We ran LAK on r2SCAN geometries on an O atom (bonded to 4 Ga; 2.34 Å from the defect) at an O vacancy (charge 0; the missing O was bonded to 3 Ga; nearest metals Ga at 1.4 Å, Ga at 1.7 Å, Ga at 2.5 Å, Ga at 3.3 Å and Ga at 3.4 Å) in amorphous Ga2O3 (remark: such values missed their lab check; a learned potential made the glass) and found that its C_Q(¹⁷O) is 2.47 MHz.